Calculated properties

Within PBEsol at r2SCAN's lattice, interstitial C next to interstitial C in 4H-SiC (P63mc) (4H polytype, charge +2, Cs symmetry) is found to have a smallest bond length r(C–C) in the defect center of 1.304 angstrom.